First-principles data

| Crystal | Space group | Method | Enthalpy of formation [eV atom⁻¹] |
|---|---|---|---|
| Sr16Bi7PdPtSc7O48 | P-1, triclinic | DFT-r2SCAN | -2.54 |